Calculated properties

Compound	Space group	Case	Functional	Remark	Result
(001)-oriented Sr4RhPt surface	C2/c, monoclinic	11.1 Å film	DFT-r2SCAN	-	density of states within about 0.2 eV of the Fermi level 0.532 states/eV per atom
Ti2PdCu2	P4/nmm	(110) surface, 4.5 Å film	DFT-HSE06	-	density of states within about 0.2 eV of the Fermi level 0.562 states/eV per atom
CaYSeS	R3m, rhombohedral	-	r2SCAN+rVV10	-	density of states within about 0.2 eV of the Fermi level 0.343 states/eV per atom; mean Fermi velocity 6.399 10⁵ m/s
(100)-oriented Cu3Al5 surface	C2/m, monoclinic	9.2 Å film	DFT-r2SCAN	doubtful	density of states within about 0.2 eV of the Fermi level 0.243 states/eV per atom
ScZr2P	Cmcm	-	DFT-PBEsol	-	density of states within about 0.2 eV of the Fermi level 0.936 states/eV per atom; shear modulus (Hill average) 47.94 GPa; Young's modulus (Hill average) 125.2 GPa; Poisson's ratio (Hill average) 0.306; longitudinal speed of sound in a polycrystal 5.564 km/s; transverse speed of sound in a polycrystal 2.940 km/s
(110)-oriented Hf3TiPd2 surface	P4mm, tetragonal	9.1 Å film	DFT-HSE06	-	density of states within about 0.2 eV of the Fermi level 0.462 states/eV per atom
Ti4SnN2O	P-6m2, hexagonal	-	DFT (LDA)	-	density of states within about 0.2 eV of the Fermi level 0.530 states/eV per atom
(11-20)-oriented CaPdCuGa surface	R3m, rhombohedral	12.8 Å film	DFT-PBEsol	-	density of states within about 0.2 eV of the Fermi level 0.525 states/eV per atom